First-principles data

We ran r²SCAN on MgCd2OsO6 (P21/c) and found that its electrons per atom (filled shells, Cd 4d) is 9.9, its band centre from the valence band top (filled shells, Cd 4d) is -7.65 eV, its electrons per atom (filled shells, Os 5d) is 5.0, its band centre from the valence band top (filled shells, Os 5d) is -5.23 eV, its electrons per atom (filled shells, O 2p) is 5.1 and its band centre from the valence band top (filled shells, O 2p) is -3.67 eV.
When La2HfSe5 (Pnma) is calculated with r²SCAN, the electrons per atom (filled shells, La 5d) is 1.8, the electrons per atom (filled shells, La 4f) is 0.2, the band centre from the valence band top (filled shells, La 4f) is -1.80 eV, the electrons per atom (filled shells, Hf 5d) is 2.6, the electrons per atom (filled shells, Se 4p) is 4.6 and the band centre from the valence band top (filled shells, Se 4p) is -2.60 eV.